First-principles data

UppASD on a fit to orders in HSE06 run on orthorhombic LaFeO3 (Pnma) finished: T_N used for spin dynamics = 779 K, frequency of the highest-energy spin-wave excitations at 300 K = 17.8 THz, linewidth of the highest-frequency magnons at 300 K = 1.3 THz